r2SCAN+rVV10 gives a surface Ti atom (bonded to 5 O, and to O of the adsorbate; 0.7 Å below the adsorbate-free surface's top heavy atom) beside intact adsorbed acetone on bare anatase TiO2(101) (coverage 0.86 per nm²) a smallest bond length d(Ti–O) of 1.82 angstrom, a d_max(Ti–O) of 2.07 angstrom and a Ti–O bond length to the adsorbate of 2.16 angstrom.

HISS gives Al on Si's site next to Al on Si's site in diamond cubic Si (space group Fd-3m) (net spin 1 μB at charge -1 and 0 μB at charge -2) (remark: the pair isn't bound at some charges; such values missed their lab check) a lattice relaxation energy in charge state -1, starting from the relaxed structure of charge state -2 of 0.21 eV, a Huang–Rhys factor on the q = -1 potential energy surface, starting from the q = -2 structure of 7.0, an effective phonon frequency ħΩ for charge state -1 in the -1/-2 configuration coordinate diagram of 31 meV, a lattice relaxation energy in charge state -2, starting from the relaxed structure of charge state -1 of 0.22 eV, a Huang–Rhys factor on the q = -2 potential energy surface, starting from the q = -1 structure of 6.3 and an effective phonon frequency ħΩ for charge state -2 in the -1/-2 configuration coordinate diagram of 35 meV.

r2SCAN meta-GGA predicts that interstitial H near the interface of SiO2 on Si(001) subjected to 1.5% biaxial compressive strain (position 5.7 Å into a-SiO2 from interface 1, 1 O nearest neighbours at charge +1, 1 Si nearest neighbours at charge -1, E_F at the top of the Si valence band, chemical potential set by H2 molecules) (remark: one site in one model; its depth differs with its charge; not checked against measurements) has an E_form(q = -1) of 2.36 eV.

HISS gives the nitrogen-tantalum pair (NO–TaHf) in m-HfO2 (at the O site with 4 Hf neighbors (average distance 2.20 Å), spin moment 1 μB in the +1 charge state and 0 μB in the 0 charge state, with the +1 charge state in a metastable structure) (remark: one charge is never the lowest (negative U)) a ΔQ (+1/0) of 3.31 amu^½ Å and a peak atomic displacement for the +1/0 charge-state pair of 0.16 angstrom.

RPBE//r2SCAN+rVV10 gives the etch step *Al + *OH + HCl(g) → *Al-Cl + H2O(g) (HCl turning OH into H2O; once the site has reacted with 1 HCl) on bare (1-102) surface of α-Al2O3 (1.22 nm² surface cell) (remark: not checked against measurements; a higher saddle may lie on the way; the saddle covers only a later part of the step; the saddle covers only part of the step) a reverse barrier from the adsorbed products of 0.62 eV.

harmonic transition-state theory on r2SCAN+rVV10//rev-vdW-DF2 predicts that SiHCl3* → SiHCl2* + Cl* on TaSi2(10-12), Si-terminated, 3.9 N(CH3)2 nm⁻² precoverage (surface cell area 1.53 nm²) (remark: the same calculation in rev-vdW-DF2 missed its lab check on clean surfaces' barriers; the barrier may be too low, as DFT didn't follow the whole path) has a log10 of the rate constant of the forward reaction in s⁻¹ at 200 °C of -0.8, a log10 of the rate constant of the forward reaction in s⁻¹ at 300 °C of 1.6, a log10 of the rate constant of the forward reaction in s⁻¹ at 400 °C of 3.3 and a log10 of the reactive sticking coefficient at 300 °C, neglecting site blocking by the layer of -11.6.

r2SCAN+rVV10 gives polar o-Hf0.5Zr0.5O2 with 3.12% of the cations replaced by Be and 1.56% of the O sites left vacant as compensation (lattice-matched to the polar phase's (001) plane under -2% biaxial strain, own minimum-energy orientation, cation disorder from a single Zr16Hf15BeO63 SQS) (remark: not checked against measurements) a shortest lattice parameter of the pseudocubic cell of 4.937 angstrom, a pseudocubic lattice parameter b_pc, with a_pc ≤ b_pc ≤ c_pc of 5.139 angstrom and a longest pseudocubic lattice parameter of 5.269 angstrom.

r2SCAN meta-GGA predicts that the Si_Ru-O_i pair in hexagonal Ru (space group P6_3/mmc) (96-site supercell, pair separation 2.94 Å, 3 common host neighbors, O coordinated by 4 Ru) has a closest O-Ru contact of 1.86 angstrom.

r2SCAN meta-GGA gives a-In-Ga-Zn-O (In:Ga:Zn = 2:2:1) containing an F_i defect (site where it relaxes to a fluoride ion in the -1 charge state, d(F–Zn) = 2.00 Å, d(F–In) = 2.20, 2.47 Å, E_F = E_C, μ_F = ½E(F2)) (remark: a learned potential made the glass; not checked against measurements; one site in one model; includes a lasting rearrangement of the glass) an E_form, charge state -1 of -3.23 eV.

HSE06 hybrid DFT predicts that the magnesium-vacancy pair (MgGa–VGa) in wurtzite GaN (space group P6_3mc) (overall spin moment 3 μB when the defect charge is -1, 2 μB when it is -2) (remark: the spin is unsure; the pair isn't bound at some charges; such energies were too low in their lab check) has a vertical emission energy for radiative capture of an electron by the defect in charge state -1 of 1.00 eV, a vertical photoionisation energy for electron release from charge state -2 of 2.00 eV, a vertical emission energy for radiative hole capture at charge state -2 of 1.21 eV and a vertical optical ionization energy, hole to the valence band, initial charge state -1 of 2.22 eV.

r2SCAN on HSE06 geometries predicts that the zirconium-zirconium pair (ZrSi–ZrSi) in quartz (O2Si) (space group P3_221) (charge +1, spin 1/2, about C1 symmetry, nucleus: Zr with 6 O at 1.90 to 2.83 Å, part of the defect, 2.17 Å from the atom with the most spin) has a quadrupole interaction constant eQV_zz/h for zirconium-91 of -61.9 MHz and a site spin magnetisation (Voronoi-cell integration) of -0.021 electrons.

detailed balance with unit sticking on RPBE//rev-vdW-DF2 predicts that NO on Ir(100) (remark: the same calculation in rev-vdW-DF2 missed its lab check on binding energies) has a log10 k_des (s⁻¹) at 200 °C of -4.0, a log10 k_des (s⁻¹) at 300 °C of -0.5 and a log10 k_des (s⁻¹) at 400 °C of 2.0.

DD-RSH-CAM predicts that interstitial cobalt (Co_i) in rhombohedral BaO3Ti (space group R3m) (remark: a lower state may be missing; less sure for a partly filled d or f shell; an unsure finite-size correction; the carriers may be the host's own; a charge may not be stable; this method missed its lab check) has a (+3/+5) transition level above the valence band of 0.99 eV and a (+3/+5) transition level below the conduction band of 4.20 eV.

BEEF-vdW on rev-vdW-DF2 geometries predicts that an ordered monolayer of the thiol C8H18S (R-SH → RS* + ½ H2, R = octyl) on bare ZrN(100) (3.18 molecules per nm², 1 per cell) (remark: not checked against measurements) has a SAM formation energy per molecule vs the unfunctionalized surface and gas-phase precursor (negative if exothermic) of -2.13 eV and a work function Φ of the uncoated substrate of 2.70 eV.

PBEsol ΔSCF on r2SCAN+rVV10 geometries gives a surface N atom (bonded to H and 3 Ti, and to Zr of the adsorbate; 0.1 Å above the adsorbate-free surface's top heavy atom; one of 2 alike) beside the adsorbed product of the step N-H* + Zr(NMe2)4 → N-Zr(NMe2)3* + HNMe2 on fully NH-covered TiN(111), with NH on the N sites that continue the bulk lattice (adsorption density 1.08 nm⁻²) (remark: its lab check passed, but had no case like this; an idealized termination; the product may have lower forms) a N 1s core-level binding energy (CLBE, Fermi-level reference, aligned to one measured peak) of 397.01 eV and an E_B(N 1s) − E_B(substrate N 1s) of -0.42 eV.

LAK on r2SCAN geometries gives an In atom (bonded to 6 O; 3.69 Å from the defect) at an O vacancy holding one H (charge -1; as H on metal; the missing O was bonded to 2 In and 1 Ga; nearest metals Ga at 2.0 Å, In at 2.4 Å, In at 2.4 Å, Zn at 3.1 Å and Ga at 3.1 Å) in amorphous multicomponent oxide with In, Ga and Zn cations in a mole ratio of 2:1:3 (remark: such values missed their lab check, which had only other elements; a learned potential made the glass; it may ionize in a larger cell; metals trap two of the electrons, and in HSE06 such forms are almost never as stable as charge +1; includes a lasting rearrangement of the glass) a quadrupole coupling constant C_Q of ¹¹⁵In of 164 MHz.

RPBE gives GeTe (space group R3m) (polar rhombohedral structure, in shear on (01-1-1) along [10-11], other stresses relaxed) (remark: the same calculation in r2SCAN missed its lab check; the functionals may not fail in the same way; the crystal gives way abruptly) an ideal shear strength (ISS) taken as the first peak in true stress of 0.72 GPa.

G0W0@ωB97X-D3(BJ)//ωB97X-D3(BJ) predicts that gaseous triaz (name: the neutral radical of the 1,3-diisopropyltriazenido ligand) (remark: not checked against measurements) has an electron binding energy of occupied level 1, numbered downward from the highest with degenerate levels taken together of 8.4 eV, an electron binding energy of occupied level 2, numbered downward from the highest with degenerate levels taken together of 9.1 eV, an electron binding energy of occupied level 3, numbered downward from the highest with degenerate levels taken together of 9.5 eV, an electron binding energy of occupied level 4, numbered downward from the highest with degenerate levels taken together of 10.0 eV, an electron binding energy of occupied level 5, numbered downward from the highest with degenerate levels taken together of 10.9 eV and an electron binding energy of occupied level 6, numbered downward from the highest with degenerate levels taken together of 12.3 eV.

DFT (PBEsol) predicts that the band of the Si-O stretch of O bonded to two Ga and Si (one mode per cell) at the reacting site after the step SiMe3(NMe2) → SiMe3* + NMe2* on bare β-Ga2O3(010) (1.4 nm² cell) (remark: not checked against measurements; the product may have lower forms; rough, from few k-points) has an in-plane IR intensity per cell (x + y) of 71 km/mol.

ωB97M-V/C-PCM//B3LYP-D4 gives Ge–Si oxidation by HO2⁻(aq) in SiGe modeled as the Ge(GeH3)(SiH3)(OH)-SiH3 cluster (stepwise oxidation mechanism, 3 additional explicit waters, etchant concentration 1 mol/L) (remark: this method missed its lab check; ωB97M-V's barriers for Ge and SiGe are far above those from measured etch rates) a base-10 logarithm of the per-bond Eyring rate in s⁻¹ at 25 °C and an etchant concentration of 1 mol L⁻¹ of 4.3.

HSE06 (relaxed in HSE06) predicts that interstitial Cl in amorphous In-Zn oxide (In:Zn = 1:3) (at a site where it rests at charge -1 as a chloride ion, with Cl bonded to Zn at 2.36 Å, Zn at 2.67 Å, Zn at 2.71 Å, Zn at 2.77 Å, Fermi level at the conduction band minimum, against ½Cl2) (remark: a learned potential made the glass; not checked against measurements; one site in one model; a lower form exists; includes a lasting rearrangement of the glass) has an E_form, charge state -1 of -0.13 eV.

r2SCAN meta-GGA gives an O atom (bonded to 1 In and 2 Ga; 2.84 Å from the defect) at interstitial H (charge -1; as H on metal; nearest metals Ga at 1.6 Å, In at 2.0 Å, In at 3.3 Å, Ga at 3.4 Å and Ga at 3.5 Å) in amorphous indium-gallium oxide (1:5 In:Ga) (remark: not checked against measurements; a learned potential made the glass; usually not the lowest form at this charge; without the cell's charged background, about 0.2 eV higher per unit of positive charge; with the core hole its sign may differ) an O 1s binding energy shift in the initial-state approximation, relative to the O mean in the pristine film of 0.09 eV and a defect-induced initial-state shift in the O 1s binding energy of the same atom of -0.06 eV.

DFT (PBEsol) predicts that a 6-atom Mn cluster on monolayer 1T-HfS2 (lowest form found, unreacted with the surface) (remark: the same calculation in r2SCAN+rVV10 missed its lab check) has an island binding energy per atom with respect to well-separated adatoms (> 0 if bound) of -0.29 eV, a ΔE for detaching one adatom to infinite separation on the surface of -0.09 eV, an E_b = (E_slab + n E_atom − E_cluster/slab)/n of 3.12 eV, an energy to split into supported clusters of 4 and 2 atoms of 0.66 eV and an energy to split into supported clusters of 3 and 3 atoms of -0.10 eV.

ωB97M-V/C-PCM//B3LYP-D4 gives the aqueous cleavage of the Si-N bond of Si(OSiH3)3-NHSiH3 (a cluster model of silicon oxynitride) by H3PO4 with H3O⁺ (3 further explicit waters, etchant at 1 mol/L, its parts already together, associative path) (remark: this method missed its lab check; ωB97M-V's Si-N barriers are far below those from measured etch rates) a Gibbs free energy barrier at 25 °C (largest rise from the reactants or any preceding minimum) of 37.8 kJ/mol and a common logarithm of the transition-state theory (TST) rate per bond per second with 1 molar pre-associated etchant at 25 °C of 6.2.

HSE06 hybrid DFT gives polar o-ZrO2 co-doped on the cation sublattice with La (3.12%) and V (3.12%) (no applied stress, random alloy modelled by one Zr30LaVO64 SQS, single-domain, axis convention: 1 the longest axis, 3 parallel to P on the fluorite-referenced branch) (remark: not checked against measurements) a piezoelectric coefficient e33 of -1.57 C/m2, a piezoelectric coefficient e31 of -2.51 C/m2, a piezoelectric coefficient e32 of -1.78 C/m2, a piezoelectric coefficient e15 of -0.52 C/m2 and a piezoelectric coefficient e24 of 0.67 C/m2.

HSE06 on r2SCAN geometries gives an O atom (bonded to 2 Ga and 1 Zn; 3.62 Å from the defect) at an O vacancy (charge 0; the missing O was bonded to 3 Ga; nearest metals Ga at 1.6 Å, Ga at 1.7 Å, Ga at 2.4 Å, Zn at 3.0 Å and Zn at 3.4 Å) in amorphous gallium-zinc oxide (1:1 Ga:Zn) (remark: such values missed their lab check; a learned potential made the glass) a ¹⁷O quadrupole coupling constant (C_Q) of -3.40 MHz.

rev-vdW-DF2 gives CO2* on Al-terminated D0₂₃ (tI16) ZrAl3(110) (remark: this method missed its lab check on binding energies) a ΔG_ads (harmonic approximation, 200 °C, 10 Pa) of 0.15 eV, a ΔG_ads (harmonic approximation, 300 °C, 10 Pa) of 0.39 eV and a ΔG_ads (harmonic approximation, 400 °C, 10 Pa) of 0.64 eV.

B3LYP-D4/C-PCM gives TS3 (SiF3-NHSi(CH3)3 + H3PO4, Si–N cleavage path, SiCN cluster model, aq.) (3 further explicit waters, etchant at 1 mol/L, associative path; at this point: Si-O forms) a Si–N(leaving group) distance of 1.822 angstrom, an unsigned wavenumber of the imaginary mode of 74 cm^-1, a Si···O distance for the bond being formed of 2.876 angstrom and an attack angle relative to the bond to the leaving group of 175 °.

rev-vdW-DF2 predicts that subsurface interstitial F under the Si-terminated IrSi(011) surface (axes b < a < c, the most weakly bound atom of an adsorbed layer of 5.1 F atoms/nm² (4 per cell), with the others left on the surface, most stable site 2.15 to 4.3 Å deep) (remark: a whole plane shifted sideways, so it may depend on the slab's size) has a wavenumber ν̃ of the lowest of three localised fluorine vibrations in a static lattice of 235 cm^-1, a second lowest of the three F normal-mode frequencies in a rigid host of 356 cm^-1 and a vibrational wavenumber of F in the frozen host (highest of its three modes) of 473 cm^-1.

B3LYP-D4/C-PCM predicts that the second intermediate in the aqueous oxidation of the Si-Si bond of Si(SiH3)F2-SiH3 (a cluster model of silicon) by H2O2 (1 further explicit water, etchant at 1 mol/L, multistep oxidation; at this point: adduct) has a d(Si–Si) for the bond to the leaving group of 2.358 angstrom, a Si–O bond distance (new bond) of 1.818 angstrom and a ∠(new bond, bond to LG) of 97 °.

HSE06 hybrid DFT predicts that a missing arsenic atom (VAs) in zinc-blende AlAs (overall spin moment 1 μB when the defect charge is +2, 0 μB when it is +1) (remark: one charge is never the lowest (negative U)) has a ΔQ (+2/+1) of 4.55 amu^½ Å and a peak atomic displacement for the +2/+1 charge-state pair of 0.37 angstrom.

LDA on r2SCAN+rVV10 geometries predicts that a free-standing (111) slab of polar orthorhombic (Pca21) HfO2 with 6 cation layers (P ∥ c, 1 × (OH⁻ at +P, H⁺ at −P), 2 Y_Hf + 1 V_O per 45 Å² cell, dopants in the +P surface cation layer) (remark: not checked against measurements; includes a lasting rearrangement of the host; sensitive to the arrangement of H) has a doping-induced change in the vacuum level difference (positive polar surface minus negative polar surface) of -0.92 eV.